First-principles data

Task: estimate the HSE06@PBE result for a (10-10) surface slab of magnesium monoxide (slab thickness of about 14 Å).
Answer: theoretical band gap 4.51 eV

Task: estimate the HSEsol result for a sheet of ZrSn2S6.
Answer: theoretical band gap 1.80 eV

Task: estimate the SevenNet-l3i5 (machine-learned potential) result for a neutral N-site vacancy (site 3 of 3) in Al2N5Sc3 [R-3m] (40-atom cell, chemical potentials of the pure elements).
Answer: ΔEf 3.60 eV

Q: What does PBEsol give for O-site N (site 3 of 4) in LuO7ScSi2 [C2] (1 in every 21 substituted)?
A: The cell parameter a is 6.635 angstrom, the unit-cell edge length b is 8.648 angstrom, the lattice constant c is 4.714 angstrom, the average of the 2 shortest interatomic distances from the doping site is 1.702 angstrom and the relative change in mean atomic volume is 0.539 %.

Q: What does r²SCAN+D4 give for a (11-20) slab of antimony arsenide [R3m] (t_film = 6.1 Å)?
A: The ionization potential (IP) is 5.07 eV.

Q: What does PBE give for the (10-10) surface of TaN [P63/mmc] (7.6 Å film)?
A: The density of states within about 0.2 eV of the Fermi energy is 0.487 states/eV per atom.

Q: What does revPBE+D3(BJ) give for a sheet of Bi6Se2STe6?
A: The ionization potential (IP) is 5.30 eV.

Task: estimate the PET-OMAD-S (machine-learned potential) result for a (010) slab of AuCa6Mg [C2/m] (t_film = 8.7 Å).
Answer: γ_surf 0.30 J m⁻²

Task: estimate the PBEsol result for Bi substituting for Ge (site 1 of 5) in Ge5SiN8 [Pm] (1 in 10) (remark: doubtful).
Answer: substitution energy E_sub 4.74 eV

Q: What does PBEsol give for TiVO4 [Cmmm]?
A: The density of states within about 0.4 eV of the Fermi energy is 0.432 states/eV per atom, the spin polarization near the Fermi level is 86.26 % and the largest local spin magnetic moment μ_spin is 0.916 μ_B.

Task: estimate the PBE0@PBE result for a (010) slab of Al2As3In2P [Cm] (t_film = 4.1 Å).
Answer: ionization potential (IP) 6.18 eV

Q: What does PBE give for the (110) surface of MoNi4 [I4/m] (12.2 Å film)?
A: The ⟨dNN⟩ is 2.496 angstrom, the height difference between the highest and lowest nuclei in the film is 11.12 angstrom and the shortest interatomic contact is 2.468 angstrom.

Q: What does PET-OMat-S (machine-learned potential) give for Al4As2Ga2PSb3 [Pm]?
A: The formation energy from the elements is -0.26 eV per atom.

Q: What does LDA give for Ga3H2P3 [R3m]?
A: The cell volume per atom is 16.6 Å³/atom.

Task: estimate the LDA result for a (11-20) slab of As2In3N [P3m1] (t_film = 4.0 Å).
Answer: γ_surf 0.40 J m⁻²

Q: What does r2SCAN give for a (11-20) slab of C3Si5 [R3m] (t_film = 4.8 Å)?
A: The electron work function is 4.78 eV.